Computed values

DD-RSH-CAM predicts that Ba4Nb2O9 in P63/m has a calculated band gap by DD-RSH-CAM of 6.81 eV. DFT (PBEsol) predicts that the (100) surface of rock-salt LaSe in Fm-3m has a surface energy of 0.57 J/m2. r2SCAN+rVV10 predicts that ZrSnO4 in Cmmm has a density of 6.09 g/cm³, an energy above competing phases of 47 meV/atom and a cohesive energy of 6.27 eV/atom. DFT (r2SCAN) predicts that TiMn6Al5 in Immm has a largest atomic moment of 3.38 μB, a magnetisation of 1.25 T, a size of the spin polarisation at Fermi level of 31 % and a lead of parallel spins over the best other order of 39 meV per magnetic atom. r2SCAN+U gives V4Si4O13 in P-1 a largest atomic moment of 2.21 μB, a magnetisation of 0.00 T and a lead of parallel spins over the best other order of -10 meV per magnetic atom. DFT (r2SCAN) predicts that ThCu2Al5 in Immm has a volume of 17.1 Å³/atom. DFT (r2SCAN) predicts that Ba7Bi3O2 in I4/mmm has a formation energy of -1.70 eV/atom. DFT (r2SCAN) predicts that AlCr2S4 in Fd-3m has a shear modulus of 37 GPa and a Young's modulus of 97 GPa. hybrid DFT (HSE06) gives AgAl3As2Te2 in P-4m2 a calculated least direct gap of 1.66 eV and a calculated band gap with spin-orbit coupling of 1.50 eV. DFT (r2SCAN) predicts that Ca3Mg5Si8O24 in P1 has a bulk modulus of 109 GPa. RPBE predicts that a (001)-oriented surface of Sc2Ir2Al in Immm has an adsorption energy of C by RPBE of 2.19 eV. DFT (r2SCAN) gives NdBi2O4Cl in P4/mmm (remark: 4f moments left out) a net magnetic moment of 0.00 μB/atom.